r2SCAN+rVV10 run on Ca2O(OH)2 [P-3m1] finished: energy per unit area required to peel a layer from the bulk = 22.2 meV Å⁻², energy per atom required to isolate a layer from the bulk = 33 meV atom⁻¹, interlayer binding energy for an energetically more favourable stacking = 33.6 meV Å⁻², ionisation energy of the monolayer = 4.53 eV, electron affinity of an isolated layer = 0.66 eV
r2SCAN+rVV10 with HSE06 band edges run on In2Te2Se [Cc], tellurium antisite on the indium site, Wyckoff 4a (0.05, 0.26, 0.51), at the chemical potential limit that most favors the defect finished: formation energy ΔEf with the Fermi level at the center of the bandgap = 1.40 eV
r2SCAN meta-GGA run on ZrNbO4(010) surface [C2/m], ZrNbO4 termination above ZrNbO4, from the bulk band edges finished: E_vac − E_VBM = 4.03 eV
r2SCAN with HSE06 band edges run on Zn2WO4 [C2/c], Co on Zn's site, in the growth that favours it most finished: formation energy ΔEf with the Fermi level at the center of the bandgap = 1.33 eV